Relaxed structures from a DFT study of a Si vacancy near the interface of nitrided SiO2 on Si(110)

They can include metastable forms and reference structures, such as a clean host or a free molecule. Learned potentials proposed many of the starting structures, and made any amorphous part.

A periodic cell (H4N8O68Si154, charge +2), relaxed in r2SCAN:
234
Lattice="10.8886 0 0 0 11.5491 0 -0.726 -0.4287 31.4864" pbc="T T T"
Si 1.331 7.773 0.525
Si 2.541 5.647 0.683
Si 7.754 1.772 0.866
Si 7.96 5.514 0.938
Si 6.665 7.49 0.927
Si 2.814 9.534 0.876
Si 6.545 11.339 0.919
Si 7.956 9.447 1.027
Si 1.247 11.346 0.972
Si 2.347 1.888 1.065
Si 1.084 3.865 1.086
Si 6.507 3.696 1.166
Si 10.787 7.614 2.598
Si 9.323 1.781 2.696
Si 3.83 5.711 2.754
Si 9.355 5.716 2.817
Si 3.791 1.771 2.942
Si 10.61 3.752 2.934
Si 5.297 7.538 2.853
Si 3.96 9.479 2.896
Si 9.36 9.491 2.899
Si 5.222 11.427 2.869
Si 10.729 11.414 2.875
Si 5.101 3.736 2.984
Si 1.138 7.589 4.648
Si 7.979 1.809 4.674
Si 2.488 5.672 4.715
Si 7.978 5.68 4.748
Si 1.153 3.725 4.793
Si 6.612 3.747 4.776
Si 6.615 7.577 4.786
Si 2.514 9.491 4.751
Si 7.976 9.495 4.801
Si 1.147 11.421 4.819
Si 6.631 11.438 4.753
Si 2.494 1.788 4.868
Si 9.315 1.82 6.639
Si 10.685 7.583 6.617
Si 3.907 1.803 6.738
Si 5.253 3.738 6.702
Si 10.684 3.738 6.699
Si 3.881 5.66 6.665
Si 9.327 5.661 6.679
Si 5.235 7.581 6.689
Si 3.884 9.51 6.673
Si 9.316 9.497 6.726
Si 5.269 11.423 6.687
Si 10.662 11.425 6.718
Si 1.163 -0.118 8.612
Si 2.534 1.795 8.643
Si 7.957 1.815 8.583
Si 1.181 3.722 8.596
Si 6.593 3.757 8.618
Si 2.513 5.658 8.645
Si 7.97 5.665 8.614
Si 1.163 7.589 8.555
Si 6.592 7.571 8.608
Si 2.525 9.509 8.593
Si 6.618 11.425 8.636
Si 7.973 9.485 8.654
Si -0.185 -0.124 10.533
Si 9.332 1.795 10.516
Si -0.198 3.753 10.481
Si 9.322 5.669 10.548
Si -0.16 7.557 10.514
Si 3.874 9.519 10.517
Si 5.259 -0.128 10.565
Si 3.891 1.793 10.56
Si 5.234 3.722 10.562
Si 3.912 5.667 10.562
Si 5.234 7.597 10.552
Si 9.346 9.506 10.582
Si 7.972 1.789 12.431
Si 1.021 3.504 12.443
Si 6.628 3.718 12.43
Si 6.616 7.606 12.44
Si 1.129 -0.128 12.474
Si 6.609 -0.118 12.504
Si 2.581 1.764 12.511
Si 7.954 5.669 12.464
Si 1.137 7.646 12.47
Si 2.556 9.506 12.463
Si 7.986 9.509 12.5
Si 3.872 5.677 14.166
Si -0.288 3.731 14.347
Si 5.193 3.721 14.27
Si 5.235 7.604 14.324
Si -0.208 -0.122 14.398
Si 9.277 1.766 14.371
Si 9.292 5.674 14.398
Si -0.188 7.567 14.408
Si 9.334 9.52 14.428
Si 3.914 9.553 14.381
Si 5.308 -0.12 14.484
Si 3.888 1.774 14.475
Si 2.492 5.625 16.065
Si 1.123 3.734 16.172
Si 6.545 3.726 16.185
Si 1.277 7.61 16.242
Si 6.66 7.626 16.222
Si 2.412 1.802 16.332
Si 7.917 1.805 16.305
Si 7.899 5.649 16.31
Si 2.543 9.571 16.272
Si 1.07 -0.136 16.359
Si 8.07 9.504 16.43
Si 6.612 -0.163 16.489
Si 3.923 5.645 17.932
Si 5.21 7.572 18.012
Si 5.213 3.712 18.091
Si -0.177 3.787 18.091
Si 9.411 5.715 18.097
Si 9.295 1.895 18.203
Si -0.003 7.503 18.169
Si -0.289 -0.057 18.331
Si 3.731 1.787 18.26
Si 3.778 9.389 18.264
Si 5.078 -0.1 18.37
Si 9.467 9.375 18.405
O 0.926 3.976 19.305
O 6.318 4.028 19.298
H 8.432 1.968 19.416
O 3.184 5.825 19.39
O 2.722 8.911 19.441
O 5.946 7.466 19.468
O 0.692 0.257 19.604
O 9.042 5.942 19.706
N 0.636 7.091 19.771
O 8.612 9.026 19.766
O 5.618 0.41 19.886
N 3.145 1.408 19.903
Si 1.83 8.079 20.547
Si 1.64 1.052 20.645
Si 10.262 6.341 20.753
Si 4.601 1.294 20.857
Si 1.028 3.92 20.937
Si 5.99 4.049 20.904
Si 3.429 5.688 21.004
O 4.937 2.855 21.094
Si 5.903 7.144 21.055
O 0.877 2.346 21.281
N 5.171 5.556 21.302
Si 8.527 8.467 21.304
O 2.5 4.427 21.421
O 1.081 9.248 21.386
O 7.412 7.319 21.525
N -0.246 4.884 21.598
O 7.323 3.568 21.697
N 2.814 7.166 21.673
O 9.825 7.579 21.711
O 1.987 0.109 21.89
O 5.124 8.312 21.866
O 8.275 9.777 22.182
O 4.647 0.668 22.329
O 8.226 0.915 22.334
Si 1.687 10.221 22.527
Si 7.792 2.435 22.798
Si 3.795 8.128 22.779
O 3.061 9.54 23.044
Si 8.028 11.038 23.146
Si 9.995 4.512 23.177
O 9.164 3.109 23.364
O 8.974 5.671 23.645
Si 5.495 0.772 23.712
O 6.459 2.124 23.731
O 0.644 10.423 23.703
O 6.517 11.058 23.743
O 0.474 4.479 24.054
O 4.221 7.558 24.231
O 9.04 10.863 24.381
O 6.74 6.851 24.509
O 4.398 0.69 24.906
Si -0.353 10.624 24.931
Si 8.149 6.17 24.957
Si 5.322 6.977 25.28
Si 0.92 5.189 25.433
O 0.785 6.824 25.393
O 4.811 5.519 25.695
O 9.038 7.309 25.676
O 0.038 0.408 25.766
O 2.383 4.633 25.848
H 7.868 5.041 25.851
O -0.213 9.309 25.871
Si -0.372 7.721 26.155
Si 4.122 -0.068 26.314
O 4.939 10.11 26.293
O -0.249 4.758 26.472
Si 3.822 4.682 26.625
O 5.537 7.736 26.707
O 2.594 11.079 26.727
O 4.638 3.29 26.84
Si -0.449 0.806 27.256
O 8.952 0.162 27.402
Si 5.602 9.179 27.424
O 4.73 0.807 27.522
O -0.461 2.387 27.505
O 7.121 9.688 27.648
O -0.264 7.437 27.748
Si -0.202 3.938 27.846
Si 4.844 2.296 28.103
O 3.568 5.322 28.1
Si 1.879 10.743 28.158
O 0.593 0.149 28.319
O 1.479 9.196 28.418
Si 8.188 10.658 28.358
O 1.249 4.174 28.503
O 9.585 4.546 28.865
O 4.789 9.217 28.858
O 6.203 2.292 28.988
Si 0.696 7.875 28.964
O 9.324 9.714 29.019
O 3.636 2.701 29.084
Si 2.314 5.221 29.128
O 1.771 6.722 29.277
O 2.945 11.057 29.357
O 7.438 -0.017 29.497
O 8.608 2.382 29.81
Si 7.259 1.523 29.973
Si 3.988 10.004 30.042
Si 9.119 3.849 30.241
H 2.722 0.972 30.528
N -0.116 8.02 30.5
Si 9.658 9.332 30.544
Si 3.435 3.102 30.632
N 2.644 4.646 30.72
O 8.053 4.797 31.01
O 4.971 10.878 30.983
O 3.122 9.056 31.05
N 2.639 1.726 31.207
O -0.51 3.556 31.192
H 5.052 7.093 31.216
O 4.88 3.357 31.293
O 8.274 8.919 31.251
O -0.583 10.652 31.251

A periodic cell (H4N8O68Si154, charge +3, net moment 1 μB), relaxed in r2SCAN:
234
Lattice="10.8886 0 0 0 11.5491 0 -0.726 -0.4287 31.4864" pbc="T T T"
Si 1.324 7.771 0.503
Si 2.558 5.643 0.658
Si 7.761 1.766 0.847
Si 7.958 5.511 0.913
Si 6.655 7.487 0.905
Si 2.82 9.532 0.86
Si 6.543 11.341 0.9
Si 7.952 9.44 1.005
Si 1.231 11.341 0.959
Si 2.352 1.878 1.051
Si 6.508 3.69 1.148
Si 1.076 3.869 1.069
Si 10.784 7.611 2.578
Si 9.314 1.777 2.682
Si 3.831 5.705 2.728
Si 9.35 5.717 2.795
Si 5.296 7.537 2.834
Si 3.788 1.772 2.932
Si 10.605 3.745 2.917
Si 3.952 9.478 2.887
Si 9.351 9.489 2.882
Si 5.227 11.42 2.856
Si 10.721 11.409 2.863
Si 5.108 3.732 2.969
Si 1.13 7.594 4.636
Si 7.98 1.808 4.663
Si 2.47 5.669 4.675
Si 7.979 5.677 4.727
Si 2.502 9.495 4.739
Si 6.627 11.438 4.747
Si 1.14 3.726 4.781
Si 6.613 3.743 4.762
Si 6.613 7.577 4.769
Si 7.979 9.486 4.786
Si 1.131 11.42 4.809
Si 2.48 1.786 4.852
Si 9.303 1.821 6.637
Si 3.885 5.661 6.623
Si 10.681 7.57 6.607
Si 3.888 1.807 6.721
Si 5.247 3.73 6.675
Si 10.678 3.743 6.689
Si 9.318 5.659 6.671
Si 5.223 7.59 6.658
Si 3.868 9.514 6.657
Si 9.303 9.493 6.729
Si 5.246 11.427 6.668
Si 10.647 11.423 6.716
Si 2.443 5.675 8.475
Si 1.134 -0.104 8.617
Si 2.522 1.8 8.632
Si 7.944 1.801 8.585
Si 1.164 3.726 8.626
Si 6.579 3.764 8.598
Si 7.969 5.659 8.605
Si 6.557 7.54 8.59
Si 1.144 7.619 8.586
Si 2.507 9.53 8.575
Si 7.927 9.489 8.649
Si 6.58 11.427 8.612
Si -0.217 -0.121 10.538
Si 9.315 1.811 10.501
Si -0.212 3.734 10.518
Si 5.279 3.669 10.529
Si 9.321 5.663 10.534
Si -0.22 7.593 10.513
Si 5.238 7.63 10.527
Si 3.818 9.506 10.522
Si 5.251 -0.128 10.558
Si 3.849 1.813 10.572
Si 9.298 9.513 10.559
Si 7.946 1.789 12.41
Si 1.185 3.735 12.404
Si 6.594 3.748 12.441
Si 2.515 5.681 12.433
Si 1.167 7.611 12.418
Si 1.136 -0.103 12.462
Si 6.583 -0.117 12.503
Si 2.524 1.792 12.513
Si 7.961 5.666 12.459
Si 6.575 7.566 12.453
Si 2.516 9.536 12.47
Si 7.947 9.505 12.486
Si 9.282 1.799 14.348
Si -0.258 3.733 14.291
Si 5.225 3.699 14.337
Si 3.953 5.667 14.283
Si -0.229 -0.115 14.367
Si 9.312 5.672 14.393
Si -0.194 7.581 14.385
Si 5.257 7.623 14.382
Si 9.323 9.514 14.415
Si 3.907 9.554 14.373
Si 5.293 -0.114 14.488
Si 3.872 1.778 14.457
Si 2.491 5.622 16.13
Si 1.11 3.738 16.152
Si 6.593 3.702 16.217
Si 1.275 7.617 16.221
Si 1.052 -0.127 16.339
Si 2.413 1.803 16.328
Si 7.965 1.801 16.307
Si 7.922 5.645 16.31
Si 6.69 7.642 16.25
Si 2.537 9.579 16.264
Si 8.091 9.515 16.435
Si 6.625 -0.153 16.482
Si 3.924 5.649 17.967
Si 5.227 7.579 18.029
Si 5.247 3.722 18.106
Si -0.156 3.778 18.095
Si 9.427 5.715 18.095
Si 9.318 1.885 18.22
Si 0.019 7.5 18.167
Si -0.265 -0.065 18.339
Si 3.726 1.808 18.264
Si 3.774 9.403 18.256
Si 5.099 -0.091 18.363
Si 9.482 9.379 18.407
O 0.951 3.985 19.301
O 6.338 4.044 19.317
H 8.434 1.961 19.416
O 3.201 5.816 19.425
O 2.745 8.9 19.441
O 5.923 7.492 19.499
O 0.733 0.236 19.599
O 9.057 5.942 19.701
N 0.654 7.093 19.77
O 8.623 9.015 19.758
O 5.637 0.427 19.869
N 3.163 1.413 19.901
Si 1.658 1.047 20.647
Si 1.849 8.077 20.555
Si 10.277 6.34 20.752
Si 4.622 1.302 20.855
Si 1.041 3.919 20.937
Si 6.005 4.056 20.926
Si 3.442 5.685 21.039
O 4.948 2.863 21.096
Si 5.909 7.151 21.086
O 0.886 2.342 21.264
N 5.185 5.559 21.329
Si 8.541 8.466 21.302
O 2.509 4.422 21.443
O 1.102 9.255 21.383
O 7.428 7.317 21.524
N -0.238 4.88 21.59
O 7.337 3.567 21.711
N 2.826 7.169 21.689
O 9.841 7.581 21.705
O 2.013 0.113 21.893
O 5.139 8.313 21.909
O 8.287 9.78 22.172
O 4.671 0.663 22.319
O 8.239 0.912 22.338
Si 1.7 10.226 22.53
Si 7.807 2.43 22.809
Si 3.8 8.13 22.805
O 3.066 9.542 23.064
Si 8.037 11.033 23.146
Si 10.005 4.51 23.172
O 9.18 3.104 23.369
O 8.983 5.67 23.636
Si 5.509 0.766 23.71
O 6.471 2.117 23.738
O 0.643 10.433 23.691
O 6.526 11.05 23.742
O 0.489 4.482 24.04
O 4.215 7.55 24.255
O 9.042 10.849 24.385
O 6.747 6.855 24.502
O 4.402 0.682 24.895
Si 8.159 6.175 24.947
Si -0.346 10.625 24.926
Si 5.334 6.968 25.284
Si 0.934 5.192 25.417
O 0.799 6.827 25.379
O 4.838 5.503 25.693
O 9.051 7.318 25.659
O 0.04 0.412 25.757
O 2.396 4.637 25.834
H 7.881 5.05 25.847
O -0.192 9.312 25.869
Si -0.36 7.723 26.139
Si 4.123 -0.079 26.299
O 4.925 10.089 26.278
O -0.237 4.761 26.456
Si 3.834 4.673 26.611
O 5.55 7.722 26.714
O 2.592 11.082 26.716
O 4.636 3.272 26.824
Si -0.449 0.81 27.244
O 8.951 0.168 27.392
Si 5.601 9.173 27.412
O 4.742 0.787 27.511
O -0.46 2.389 27.498
O 7.115 9.696 27.633
O -0.252 7.43 27.733
Si -0.196 3.941 27.827
Si 4.847 2.28 28.083
O 3.579 5.313 28.088
Si 1.875 10.745 28.144
O 0.589 0.148 28.311
Si 8.188 10.659 28.341
O 1.485 9.197 28.416
O 1.252 4.175 28.492
O 9.59 4.552 28.848
O 4.789 9.219 28.85
Si 0.705 7.871 28.947
O 6.203 2.286 28.975
O 9.322 9.707 28.998
O 3.637 2.682 29.066
Si 2.321 5.22 29.107
O 1.782 6.722 29.274
O 2.94 11.062 29.347
O 7.447 -0.022 29.493
O 8.61 2.384 29.797
Si 7.263 1.52 29.952
Si 3.988 10.012 30.023
Si 9.118 3.854 30.217
H 2.672 0.981 30.486
N -0.116 8.013 30.485
Si 9.653 9.323 30.521
Si 3.436 3.091 30.608
N 2.652 4.638 30.701
O 8.051 4.801 30.988
O 3.125 9.064 31.042
O 4.97 10.884 30.969
N 2.623 1.722 31.184
O -0.516 3.563 31.18
H 5.041 7.082 31.195
O 8.272 8.91 31.235
O -0.586 10.641 31.235
O 4.876 3.335 31.28

A periodic cell (H4N8O68Si154, charge +4), relaxed in r2SCAN:
234
Lattice="10.8886 0 0 0 11.5491 0 -0.726 -0.4287 31.4864" pbc="T T T"
Si 1.314 7.772 0.493
Si 2.571 5.643 0.65
Si 7.769 1.762 0.843
Si 7.96 5.513 0.903
Si 6.647 7.487 0.898
Si 2.827 9.53 0.856
Si 6.54 11.346 0.894
Si 2.357 1.872 1.047
Si 7.949 9.438 0.999
Si 1.216 11.338 0.959
Si 6.511 3.69 1.144
Si 1.068 3.875 1.061
Si 10.786 7.613 2.573
Si 9.308 1.778 2.683
Si 3.832 5.703 2.726
Si 9.35 5.72 2.786
Si 5.298 7.534 2.831
Si 3.787 1.776 2.93
Si 10.608 3.74 2.917
Si 3.947 9.478 2.888
Si 9.343 9.489 2.88
Si 5.228 11.416 2.853
Si 10.718 11.405 2.865
Si 5.117 3.728 2.971
Si 1.13 7.593 4.632
Si 7.981 1.806 4.668
Si 2.472 5.666 4.673
Si 7.983 5.675 4.723
Si 2.502 9.492 4.74
Si 6.624 11.44 4.748
Si 1.14 3.727 4.782
Si 6.617 3.743 4.764
Si 6.612 7.578 4.767
Si 7.977 9.486 4.786
Si 1.13 11.419 4.81
Si 2.481 1.784 4.851
Si 9.304 1.819 6.639
Si 3.886 5.661 6.62
Si 10.682 7.568 6.605
Si 3.888 1.807 6.72
Si 5.248 3.73 6.676
Si 10.677 3.742 6.689
Si 9.317 5.66 6.669
Si 5.224 7.588 6.657
Si 3.869 9.514 6.657
Si 9.303 9.493 6.728
Si 5.245 11.426 6.67
Si 10.648 11.421 6.717
Si 2.442 5.674 8.47
Si 1.135 -0.106 8.616
Si 2.521 1.798 8.631
Si 7.944 1.8 8.587
Si 1.164 3.725 8.625
Si 6.581 3.763 8.598
Si 7.97 5.659 8.605
Si 6.558 7.541 8.589
Si 1.144 7.618 8.584
Si 2.508 9.529 8.575
Si 7.929 9.489 8.649
Si 6.581 11.426 8.613
Si -0.216 -0.122 10.538
Si 9.316 1.81 10.502
Si -0.212 3.733 10.518
Si 5.281 3.661 10.529
Si 9.323 5.663 10.534
Si -0.219 7.593 10.513
Si 5.242 7.635 10.527
Si 3.818 9.505 10.522
Si 5.251 -0.13 10.558
Si 3.847 1.809 10.571
Si 9.299 9.512 10.559
Si 7.945 1.788 12.411
Si 1.185 3.732 12.403
Si 6.595 3.749 12.443
Si 2.511 5.679 12.447
Si 1.167 7.612 12.419
Si 1.136 -0.104 12.462
Si 6.584 -0.118 12.503
Si 2.524 1.79 12.514
Si 7.964 5.665 12.46
Si 6.578 7.566 12.454
Si 2.516 9.535 12.471
Si 7.948 9.505 12.487
Si 9.281 1.8 14.348
Si -0.257 3.73 14.291
Si 5.226 3.696 14.338
Si 3.957 5.666 14.287
Si -0.229 -0.116 14.367
Si 9.313 5.673 14.395
Si -0.194 7.581 14.387
Si 5.26 7.621 14.383
Si 9.323 9.515 14.417
Si 3.908 9.553 14.373
Si 5.293 -0.116 14.488
Si 3.872 1.777 14.457
Si 2.494 5.615 16.132
Si 1.108 3.736 16.155
Si 6.593 3.704 16.217
Si 1.273 7.615 16.225
Si 1.049 -0.129 16.34
Si 2.416 1.795 16.331
Si 7.969 1.8 16.313
Si 7.925 5.642 16.312
Si 6.69 7.646 16.253
Si 2.539 9.575 16.263
Si 8.093 9.514 16.438
Si 6.622 -0.149 16.482
Si 3.917 5.651 17.974
Si 5.234 7.577 18.036
Si 5.259 3.722 18.112
Si -0.15 3.773 18.101
Si 9.421 5.714 18.101
Si 9.314 1.884 18.229
Si 0.025 7.491 18.173
Si -0.259 -0.07 18.341
Si 3.718 1.819 18.272
Si 3.765 9.405 18.259
Si 5.106 -0.096 18.369
Si 9.476 9.375 18.411
O 0.952 3.99 19.305
O 6.343 4.055 19.321
H 8.433 1.949 19.427
O 3.203 5.808 19.432
O 2.746 8.887 19.44
O 5.914 7.503 19.51
O 0.74 0.233 19.596
O 9.057 5.936 19.704
N 0.653 7.091 19.775
O 8.622 9.006 19.759
O 5.64 0.434 19.866
N 3.165 1.411 19.9
Si 1.849 8.074 20.564
Si 1.66 1.044 20.65
Si 10.274 6.336 20.76
Si 4.625 1.305 20.858
Si 1.041 3.918 20.945
Si 6.009 4.06 20.933
Si 3.443 5.682 21.05
O 4.946 2.868 21.085
Si 5.905 7.154 21.098
O 0.887 2.338 21.261
N 5.185 5.561 21.334
Si 8.54 8.466 21.31
O 2.509 4.419 21.449
O 1.104 9.256 21.381
O 7.427 7.316 21.526
N -0.24 4.876 21.593
O 7.338 3.562 21.713
N 2.826 7.167 21.695
O 9.841 7.58 21.708
O 2.025 0.107 21.889
O 5.135 8.316 21.919
O 8.286 9.783 22.171
O 4.675 0.666 22.318
O 8.24 0.91 22.347
Si 1.698 10.226 22.534
Si 7.808 2.428 22.817
Si 3.796 8.129 22.817
O 3.055 9.537 23.078
Si 10.004 4.508 23.18
Si 8.034 11.03 23.154
O 9.181 3.103 23.375
O 8.983 5.67 23.639
Si 5.508 0.767 23.715
O 6.47 2.118 23.742
O 0.627 10.448 23.678
O 6.522 11.048 23.745
O 0.494 4.48 24.037
O 4.213 7.543 24.262
O 9.034 10.837 24.396
O 6.752 6.862 24.504
O 4.397 0.684 24.895
Si -0.349 10.627 24.926
Si 8.164 6.183 24.95
Si 5.339 6.967 25.288
Si 0.942 5.195 25.411
O 0.807 6.829 25.37
O 4.851 5.498 25.693
O 9.06 7.33 25.65
O 0.036 0.417 25.754
O 2.402 4.638 25.83
H 7.887 5.064 25.858
O -0.174 9.316 25.867
Si -0.348 7.726 26.131
Si 4.12 -0.08 26.297
O 4.914 10.084 26.271
O -0.23 4.767 26.451
Si 3.841 4.671 26.605
O 5.55 7.72 26.719
O 2.587 11.088 26.716
O 4.636 3.268 26.819
Si -0.452 0.815 27.241
O 8.947 0.177 27.393
Si 5.596 9.175 27.406
O 4.747 0.781 27.51
O -0.461 2.395 27.498
O 7.107 9.706 27.627
O -0.24 7.427 27.726
Si -0.195 3.946 27.821
Si 4.848 2.275 28.076
O 3.583 5.311 28.084
Si 1.871 10.751 28.142
O 0.583 0.151 28.311
Si 8.184 10.662 28.334
O 1.486 9.202 28.423
O 1.249 4.18 28.497
O 9.588 4.558 28.839
O 4.785 9.226 28.847
Si 0.711 7.871 28.94
O 6.204 2.288 28.972
O 9.316 9.705 28.99
O 3.638 2.677 29.061
Si 2.325 5.223 29.099
O 1.789 6.726 29.283
O 2.933 11.072 29.349
O 7.451 -0.022 29.497
O 8.612 2.387 29.801
Si 7.266 1.522 29.942
Si 3.986 10.022 30.015
Si 9.114 3.862 30.206
H 2.629 0.997 30.459
N -0.12 8.01 30.479
Si 9.647 9.319 30.509
Si 3.437 3.088 30.599
N 2.66 4.639 30.697
O 8.046 4.809 30.977
O 3.128 9.074 31.042
O 4.969 10.892 30.965
N 2.609 1.725 31.173
O -0.521 3.581 31.178
H 5.032 7.072 31.19
O 8.268 8.909 31.23
O -0.588 10.633 31.231
O 4.873 3.319 31.283

A periodic cell (H4N8O68Si154), relaxed in r2SCAN:
234
Lattice="10.8886 0 0 0 11.5491 0 -0.726 -0.4287 31.4864" pbc="T T T"
Si 1.327 7.775 0.561
Si 2.535 5.646 0.726
Si 7.745 1.768 0.891
Si 2.815 9.534 0.9
Si 6.537 11.331 0.946
Si 7.965 5.508 0.965
Si 6.669 7.484 0.958
Si 1.249 11.348 1.006
Si 2.357 1.887 1.098
Si 1.083 3.858 1.117
Si 7.959 9.445 1.06
Si 6.502 3.697 1.192
Si 10.787 7.609 2.636
Si 9.319 1.782 2.729
Si 3.82 5.709 2.814
Si 9.353 5.712 2.844
Si 5.298 7.533 2.885
Si 3.96 9.474 2.921
Si 9.358 9.487 2.932
Si 5.224 11.424 2.899
Si 10.726 11.414 2.905
Si 3.793 1.77 2.976
Si 5.104 3.737 3.014
Si 10.612 3.753 2.966
Si 7.981 1.814 4.714
Si 1.137 7.583 4.693
Si 1.148 3.729 4.836
Si 6.606 3.75 4.816
Si 2.493 5.671 4.806
Si 7.981 5.68 4.778
Si 6.607 7.569 4.825
Si 2.508 9.488 4.777
Si 7.978 9.487 4.839
Si 1.146 11.419 4.848
Si 6.634 11.435 4.787
Si 2.488 1.791 4.897
Si 9.322 1.823 6.683
Si 5.243 3.748 6.74
Si 9.329 5.657 6.71
Si 5.225 7.573 6.727
Si 10.695 7.574 6.672
Si 3.875 9.501 6.698
Si 5.245 11.423 6.706
Si 3.897 1.81 6.766
Si 10.701 3.747 6.756
Si 3.854 5.658 6.812
Si 9.32 9.492 6.767
Si 10.665 11.426 6.75
Si 1.178 -0.112 8.639
Si 7.935 1.807 8.607
Si 7.957 5.662 8.629
Si 1.177 7.569 8.622
Si 6.583 7.569 8.642
Si 2.522 9.504 8.622
Si 6.583 11.427 8.647
Si 2.534 1.816 8.679
Si 1.181 3.747 8.678
Si 6.583 3.752 8.651
Si 7.945 9.498 8.675
Si 2.552 5.662 8.879
Si -0.18 -0.117 10.544
Si 9.325 1.787 10.508
Si 9.323 5.65 10.541
Si -0.208 7.574 10.53
Si 3.877 9.498 10.544
Si 5.224 -0.119 10.583
Si 3.883 1.823 10.605
Si -0.214 3.716 10.55
Si 5.242 3.749 10.591
Si 5.252 7.582 10.581
Si 9.338 9.528 10.575
Si 3.915 5.682 10.995
Si 7.984 1.762 12.426
Si 6.668 3.694 12.425
Si 1.123 3.819 12.446
Si 6.669 7.639 12.43
Si 1.16 -0.107 12.471
Si 6.596 -0.115 12.501
Si 2.507 1.866 12.507
Si 7.963 5.67 12.462
Si 1.101 7.556 12.462
Si 2.517 9.455 12.457
Si 8.004 9.543 12.5
Si 3.926 5.686 13.812
Si 5.217 3.736 14.243
Si -0.293 3.704 14.28
Si 5.263 7.596 14.283
Si 3.917 9.533 14.343
Si -0.198 -0.114 14.383
Si 3.881 1.802 14.425
Si 9.278 1.761 14.365
Si 9.297 5.654 14.4
Si -0.225 7.578 14.391
Si 9.338 9.538 14.429
Si 5.276 -0.113 14.464
Si 2.56 5.641 15.851
Si 1.142 3.776 16.088
Si 6.55 3.719 16.159
Si 1.298 7.589 16.178
Si 6.66 7.63 16.186
Si 2.541 9.569 16.23
Si 1.095 -0.121 16.329
Si 2.416 1.834 16.293
Si 7.906 1.8 16.273
Si 7.889 5.65 16.294
Si 8.051 9.52 16.407
Si 6.589 -0.16 16.472
Si 3.928 5.653 17.821
Si 5.201 3.717 18.043
Si -0.15 3.806 18.014
Si 5.202 7.585 17.961
Si 9.324 1.905 18.139
Si 9.415 5.714 18.057
Si 0.01 7.495 18.108
Si 3.72 1.794 18.229
Si 3.771 9.399 18.218
Si -0.273 -0.05 18.29
Si 5.061 -0.092 18.34
Si 9.482 9.381 18.35
O 0.913 3.975 19.273
O 6.307 4.013 19.265
O 3.177 5.832 19.297
H 8.504 2.01 19.381
O 5.942 7.474 19.424
O 2.71 8.944 19.413
O 0.674 0.259 19.601
O 9.054 5.933 19.678
N 0.635 7.101 19.736
O 8.639 9.03 19.73
O 5.599 0.4 19.875
N 3.132 1.422 19.891
Si 1.824 8.094 20.499
Si 1.629 1.059 20.624
Si 10.269 6.348 20.713
Si 4.588 1.296 20.83
Si 1.027 3.925 20.894
Si 5.98 4.049 20.861
Si 3.426 5.7 20.909
Si 5.906 7.145 21
O 4.942 2.85 21.094
N 5.164 5.562 21.246
O 0.877 2.359 21.272
Si 8.534 8.467 21.256
O 2.503 4.444 21.358
O 1.073 9.245 21.371
O 7.413 7.324 21.483
N -0.233 4.898 21.582
N 2.822 7.173 21.611
O 7.316 3.585 21.673
O 9.823 7.575 21.687
O 5.138 8.309 21.837
O 1.964 0.119 21.883
O 8.275 9.775 22.149
O 4.632 0.673 22.315
O 8.224 0.924 22.301
Si 1.689 10.22 22.5
Si 3.798 8.122 22.724
Si 7.787 2.446 22.76
O 3.07 9.537 23.002
Si 9.998 4.521 23.146
Si 8.03 11.041 23.102
O 9.159 3.119 23.333
O 8.976 5.678 23.632
Si 5.495 0.775 23.683
O 6.462 2.125 23.707
O 0.672 10.4 23.71
O 6.523 11.063 23.714
O 0.457 4.481 24.06
O 4.216 7.559 24.192
O 9.05 10.871 24.337
O 6.727 6.835 24.502
O 4.412 0.69 24.898
Si 8.137 6.152 24.941
Si -0.355 10.613 24.909
Si 5.302 6.983 25.257
Si 0.898 5.179 25.443
O 0.763 6.815 25.416
O 4.774 5.537 25.696
O 9.014 7.28 25.695
O 0.032 0.391 25.759
H 7.854 5.009 25.816
O 2.362 4.625 25.863
O -0.251 9.297 25.857
Si -0.4 7.713 26.167
Si 4.131 -0.058 26.31
O 4.979 10.139 26.306
O -0.26 4.741 26.491
Si 3.803 4.695 26.639
O 5.519 7.75 26.683
O 2.608 11.056 26.721
O 4.638 3.315 26.86
Si -0.449 0.786 27.252
O 8.954 0.142 27.404
Si 5.607 9.178 27.43
O 4.705 0.834 27.52
O -0.463 2.367 27.508
O 7.134 9.657 27.672
O -0.293 7.452 27.763
Si -0.204 3.917 27.864
Si 4.836 2.313 28.121
O 3.547 5.332 28.113
Si 1.89 10.726 28.155
O 0.605 0.135 28.306
O 1.478 9.183 28.415
Si 8.189 10.65 28.377
O 1.248 4.152 28.515
O 9.586 4.525 28.886
O 4.785 9.21 28.859
O 6.196 2.29 29
Si 0.677 7.875 28.982
O 9.331 9.725 29.046
O 3.632 2.716 29.104
Si 2.299 5.211 29.153
O 1.737 6.707 29.277
O 2.953 11.046 29.354
O 7.422 -0.014 29.492
O 8.6 2.371 29.821
Si 7.247 1.519 29.999
Si 3.988 9.993 30.056
Si 9.121 3.831 30.269
H 2.718 0.976 30.545
N -0.119 8.024 30.521
Si 9.661 9.34 30.576
Si 3.431 3.107 30.659
N 2.634 4.649 30.744
O 8.057 4.784 31.03
O 4.975 10.859 30.995
O 3.108 9.05 31.053
N 2.638 1.727 31.225
O -0.506 3.528 31.209
H 5.064 7.094 31.24
O 4.878 3.364 31.31
O 8.27 8.933 31.27
O -0.574 10.66 31.27
